Task: estimate the r2SCAN+rVV10 result for Pd on B's site in h-BN (P63/mmc).
Answer: Q_Bader(Pd), q = +1 0.99 e, Q_Bader(Pd), q = 0 0.82 e, Q_Bader(Pd), q = -1 0.63 e, Q_Bader(Pd), q = -2 0.39 e and Q_Bader(Pd), q = -3 0.13 e

Q: What does r2SCAN give for Pd_{i} in orthorhombic hafnia (Pca21)?
A: The Q_Bader(Pd), q = +4 is 1.35 e, the Q_Bader(Pd), q = +2 is 0.76 e, the Q_Bader(Pd), q = +1 is 0.45 e, the Q_Bader(Pd), q = 0 is 0.09 e, the Q_Bader(Pd), q = -2 is -0.71 e and the Q_Bader(Pd), q = -3 is -0.92 e.